First-principles data

## In2GaSb3 (space group P3m1), neutral v_In (site 3 of 4), 36-atom supercell, referenced to the pure elements
DFT (PBEsol) results
remark: doubtful
energy of formation: 1.9 eV

## TiAuIn2 (space group P4/mmm), neutral In_Au, 32-atom supercell, referenced to the pure elements
DFT-LDA results
remark: doubtful: it includes the strain energy of another functional's geometry
energy of formation: 0.4 eV